Computed values

compound & symmetry & case & functional & result \\
\hline
magnesium vanadium oxide MgVO3 & Cmcm, orthorhombic & Au replacing vanadium (Au_V), 16.7% Au doping & DFT-PBEsol & net spin moment of the cell 2 μB; largest spin moment on one atom 0.567 μB \\
rhodium nickel silicide RhNi3Si2 & Pmc21, orthorhombic & (010) surface plane, film 13.8 angstroms in thickness & DFT (LDA) & calculated band gap 0.0 eV \\
Ta4In & C2/m & (100) surface, 20.3 Å film & DFT-HSE06 & calculated band gap 0.0 eV \\
lithium barium phosphide LiBaP & P63/mmc, hexagonal & - & WC & calculated band gap 0.8 eV \\